Formula	Space group	Case	Theory	Result
NbTi3Ge4	#47	sheared by +4.5% between the [100] and [001] axes	DFT (PBEsol)	average nearest-neighbor distance 2.546 angstrom; shortest Ti nearest-neighbour distance 2.521 angstrom; first-shell Ti bond distance (max.) 3.003 angstrom
NiCuAl4	P4/mmm	on the lattice of AgCuAl4	DFT (PBEsol)	theoretical E_g 0.0 eV